DFT results

second intermediate in the aqueous cleavage of the Si-C bond of SiF3-CH2SiH3 (a cluster model of SiC or SiCO) by water, 3 further explicit waters, in pure water, associative path; at this point: adduct
functional: B3LYP-D4/C-PCM
silicon–carbon separation along the bond to the leaving group: 1.866 angstrom
Si–O bond distance (new bond): 1.701 angstrom
angle θ between the newly formed bond and the bond to the leaving group (LG): 123 degrees

InGaZnO4 (amorphous, quench rate = 270 K/ps), H atom (neighbours Ga at 1.62 Å (which has 3 O), In at 2.14 Å (4 O); nearest O at 2.78 and 2.81 Å) at an O vacancy holding one H (charge 0; as H on metal; the missing O was bonded to 2 In and 1 Ga; nearest metals Ga at 1.7 Å, In at 2.3 Å, In at 3.3 Å, Ga at 3.5 Å and Zn at 3.7 Å)
functional: LAK on r2SCAN geometries
remark: a learned potential made the glass; this form is never the stable one in HSE06
site-projected s spin magnetisation (PAW sphere): 0.004 electrons

quartz (silicon(IV) oxide) (P3221), N–F complex (N_O–F_i), charge 0, C1 symmetry, local vibrational mode: the only one, shared by the defect's N and F, in a phonon gap
functional: DFT (r2SCAN)
remark: its lab check passed, but had no case like this
harmonic vibrational wavenumber: 979 cm⁻¹
harmonic frequency ω with nitrogen-15 substituted for the defect's nitrogen-14 atom: 961 cm⁻¹
harmonic LVM frequency ω with one ³⁰Si instead of ²⁸Si at a distance of 1.71 Å from the defect N atom: 978 cm⁻¹

an isolated pair of neutral Mn and Xe atoms, lowest electronic state found, relative to the separate atoms
functional: scalar-relativistic ωB97M-V
remark: not checked against measurements
interaction energy at a separation of 0.3 Å: 8417.0 eV
interaction energy at a separation of 0.35 Å: 5695.3 eV
interaction energy at a separation of 0.4 Å: 4003.9 eV
interaction energy at a separation of 0.45 Å: 2885.4 eV
interaction energy at a separation of 0.5 Å: 2080.0 eV
interaction energy at a separation of 0.6 Å: 1123.8 eV

technetium–ruthenium neutral-atom pair in isolation, Tc → Ru (at rest), vs. E_lab, classical scattering on the repulsive part of V(r), lowest state found
functional: scalar-relativistic r2SCAN
remark: not checked against measurements
Sn(E = 197 eV): 431 eV Å²
Sn(E = 591 eV): 880 eV Å²
Sn(E = 1969 eV): 1750 eV Å²
Sn(E = 5906 eV): 2820 eV Å²

reaction RuCl2(CO)(g) + e⁻ → RuCl2⁺(g) + CO(g) + 2e⁻
functional: PBE0-D3(BJ)//ωB97X-D3(BJ)
remark: not checked against measurements
thermochemical onset at 0 K: 11.10 eV

SiO2/Si(110), Si dangling bond (backed by three Si, a centre of the Pb family) near the interface, 0.7 Å into the Si from interface 2, total charge 0, reaction: Si• + HF → Si-F + H
functional: RPBE
remark: one path at one site in one model; the released atom ends up bonded, not free; an end point may not be fully relaxed; more than one step, with one saddle converged; the path dips below its start; not checked against measurements
ΔE‡ (forward): 0.60 eV

uncharged 180° domain wall in an NbOI2-type monolayer of NbOBr2, at +4% strain along the metal-oxygen chain axis with the other axis held, started between two pairs of chains, two walls per 2 cells
functional: DFT (PBEsol)
remark: not checked against measurements; the wall may be at a saddle, and functionals differ widely
domain-wall energy per unit length (negative when stripes are favoured): 1.15 meV/Å
polar displacement ratio u_max/u0 (peak between walls over uniform layer): 1

Te-substituted Pca2₁ ZrO2, 6.25% of cation sites, stress-free cell, one SQS of composition Zr30Te2O64, uniform +P to -P reversal, polar ↔ spacer layers
functional: r2SCAN+rVV10
mean displacement of the anion sublattice relative to the cation sublattice: 0.559 angstrom
average effective charge carried by an anion during switching: -1.89 e

single Ge atom adsorbed on a suspended 2H-WS2 monolayer
functional: hybrid DFT (HSE06)
remark: such sites, shapes and spins missed their lab check
height of germanium above the surface atomic plane of the 2D layer (charge state +1): 1.92 angstrom
QB(Ge) at q = +1: 0.69 e
total magnetic moment (spin only) in charge state 0: 2 Bohr magnetons
nearest-neighbour Ge–S distance in charge state 0: 2.36 angstrom
height of germanium above the surface atomic plane of the 2D layer (charge state 0): 2.35 angstrom
QB(Ge) at q = 0: 0.22 e

HexSH adsorbed on amorphous HfO2 with 6.7 OH per nm², molecularly adsorbed at 0.84 per nm²
functional: ωB97M-V//r2SCAN+rVV10
remark: not checked against measurements; one small patch, and a learned potential made the glass
E_ads (negative for stable adsorption): -1.34 eV

gas-phase dissociation TaCl5(SMe2) → TaCl4(SMe2) + Cl
functional: B2GP-PLYP-D3(BJ)//ωB97X-D3(BJ)
remark: not checked against measurements
bond dissociation energy at 0 K: 3.73 eV